Computed values

When an O–H defect pair (O_{i}–H_{i}) in β-Si3N4 (net spin 1 μB at charge 0 and 0 μB at charge -1, in a metastable form at charge -1) is calculated with HISS (remark: one charge is never the lowest (negative U); such values missed their lab check), the emission width at 0 K (electron capture at charge 0) is 0.51 eV.